| Compound | Symmetry | Method | Result |
|---|---|---|---|
| CmSi2 | I41/amd, no. 141 | DFT-r2SCAN | formation energy -0.5 eV/atom |
| V4Pt2CN | P-3m1, no. 164 | DFT-r2SCAN | electrons per atom (filled shells, V 3d) 3.8; band centre from the Fermi level (filled shells, V 3d) -2.79 eV; electrons per atom (filled shells, Pt 5d) 8.9; band centre from the Fermi level (filled shells, Pt 5d) -3.92 eV; electrons per atom (filled shells, C 2p) 3.3; band centre from the Fermi level (filled shells, C 2p) -4.75 eV |
| BaPd2O4 | I41/a, no. 88 | DFT-HSE06 | calculated least direct gap 0.56 eV |
| Rb3KCr2Cl9 | P-3m1, no. 164 | r²SCAN+U+rVV10 | formation energy -1.9 eV/atom |
| Fe2Sb | P4/nmm, no. 129 | DFT-r2SCAN | mean Bader basin volume (Fe) 12.4 Å³; mean Bader basin volume (Sb) 24.2 Å³ |
| Co2O(AsO4) | Pnnm, no. 58 | r²SCAN+U | formation energy -1.3 eV/atom |
| C12H16O5 | P-1, no. 2 | DFT-HSE06 | calculated least direct gap 5.29 eV; calculated band gap with spin-orbit coupling 5.27 eV |
| BaMgAu2In | I-4m2, no. 119 | DFT-r2SCAN | colour CIELAB (L*) 82; colour CIELAB (a*) 7; colour CIELAB (b*) 9; colour CIELAB (C*) 11 |
| NaOsH2Br8 | C2/m, no. 12 | r²SCAN+rVV10 shifted to the HSE06 gap | refractive index at long wavelengths 2.27; electronic permittivity 5.13; refractive index at 589 nm 2.56; birefringence at long wavelengths 0.121; birefringence at 589 nm 0.115; onset of direct absorption at 1 per μm 1.51 eV |
| Y6SbP2Se3 | C2/m, no. 12 | DFT-r2SCAN | permittivity at 633 nm (ε1) 3.5; permittivity at 633 nm (ε2) 2.9 |
| KNiNpS3 | Cmcm, no. 63 | DFT-r2SCAN | sizes of spin moments (with spin-orbit coupling, Ni) 0.81 μB; sizes of spin moments (with spin-orbit coupling, Np) 2.85 μB |
| Na4Pd3RhO8 | C2/m, no. 12 | DFT-r2SCAN | nearest neighbours (Pd–O) 2.01 Å; nearest neighbours (Rh–O) 2.01 Å; nearest neighbours (Na–O) 2.26 Å |
| Cu4ZrTe4 | I-42m | r²SCAN+rVV10 | gap slope with pressure -31.5 meV/GPa; calculated gap slope with log volume 1.88 eV; calculated least direct gap slope with log volume 1.25 eV; hydrostatic bulk modulus 59.6 GPa |
| LuSCl | Pmmn, no. 59 | r²SCAN+rVV10 | formation energy -2.5 eV/atom |
| CuAu5Zn6 | Immm, no. 71 | DFT-r2SCAN | volume 15 Å³/atom |
| Y5In3S | P63/mcm, no. 193 | DFT-r2SCAN | volume 27 Å³/atom |
| ZrTiAl2 | P4/mmm, no. 123 | DFT-r2SCAN | interband ε2 (0.5 eV) 71; interband ε2 (0.75 eV) 55; interband ε2 (1 eV) 28; interband ε2 (1.25 eV) 26; interband ε2 (1.5 eV) 20; interband ε2 (2 eV) 17 |
| Y3PtAl3Sn2 | P-62m, no. 189 | DFT-r2SCAN | electrons per atom (filled shells, Y 4d) 2.2; band centre from the Fermi level (filled shells, Y 4d) -2.65 eV; electrons per atom (filled shells, Pt 5d) 8.9; band centre from the Fermi level (filled shells, Pt 5d) -4.37 eV; electrons per atom (filled shells, Al 3p) 2.2; band centre from the Fermi level (filled shells, Al 3p) -3.75 eV |
| G-phase Ti6Ni16Ge7 | - | DFT-r2SCAN | interband ε2 (3 eV) 18; interband ε2 (5 eV) 7.3 |
| MgRuB | Cmcm, no. 63 | DFT-r2SCAN | colour CIELAB (L*) 66; colour CIELAB (a*) -1; colour CIELAB (b*) -4; colour CIELAB (C*) 4 |
| Y3Ni4Ga2 | C2/m, no. 12 | DFT-r2SCAN | width of hyperbolic range 0.00 eV; mean interband ε2 from 800 to 2500 nm 38 |
| Y5NiZn4 | P4/mmm | DFT-r2SCAN | mean Bader charge (Y) 1.48 e; mean Bader charge (Ni) -1.67 e; mean Bader charge (Zn) -1.43 e |
| MgTiPtZn | F-43m, no. 216 | DFT-r2SCAN | shear modulus 50.5 GPa; Young's modulus 135 GPa; Poisson ratio 0.33; density 8.90 g/cm³; hydrostatic bulk modulus 133 GPa; universal anisotropy index 2.5 |
| Ca2CdTeO6 | P21/c, no. 14 | DFT-r2SCAN | electron density of states mass 0.44 m_e; effective density of conduction states at 300 K 7.3e+18 per cm³; distance to the next conduction band 1.81 eV; hole mass 3.8 m_e; hole density of states mass 8.0 m_e; effective density of valence states at 300 K 5.7e+20 per cm³ |
| K2ZnHfO4 | I-4 | DFT-r2SCAN | mean electron effective mass 0.50 m_e |
| AsPSe4 | C2/c, no. 15 | r²SCAN+rVV10 | energy above hull 112 meV/atom; cohesive energy 2.88 eV/atom; density 3.96 g/cm³ |
| Mg3Nb6O11 | P-3m1, no. 164 | DFT-r2SCAN | gap slope with pressure -8.1 meV/GPa; calculated gap slope with log volume 1.60 eV; calculated least direct gap slope with log volume 0.54 eV; hydrostatic bulk modulus 197 GPa |
| La2ScRh3Ge4 | P-4m2, no. 115 | DFT-r2SCAN | mean Bader basin volume (La) 21.6 Å³; mean Bader basin volume (Sc) 11.6 Å³; mean Bader basin volume (Rh) 21.6 Å³; mean Bader basin volume (Ge) 19.5 Å³ |
| NiRhSi2 | P4mm, no. 99 | DFT-r2SCAN | states at the Fermi level per eV per atom of its element (Ni 3d) 0.21; states at the Fermi level per eV per atom of its element (Rh 4d) 0.42; states at the Fermi level per eV per atom of its element (Si 3p) 0.19 |
| PdCuSb2 | P-3m1, no. 164 | DFT-r2SCAN | permittivity at 633 nm (ε1) -21; permittivity at 633 nm (ε2) 19 |
| BaPt2Sb2 | C2/m, no. 12 | r²SCAN+rVV10 | interband ε2 (0.5 eV) 32; interband ε2 (0.75 eV) 22; interband ε2 (1 eV) 21; interband ε2 (1.25 eV) 20; interband ε2 (1.5 eV) 18; interband ε2 (2 eV) 13 |
| LaFe6Si6 | P6/mmm, no. 191 | DFT-r2SCAN | mean Bader charge (La) 1.23 e; mean Bader charge (Fe) 0.05 e; mean Bader charge (Si) -0.26 e |